First-principles data

[r2SCAN] monoclinic Hf3PdSi3 [C2/m]: mean first-shell distance at the Hf site = 2.845 Å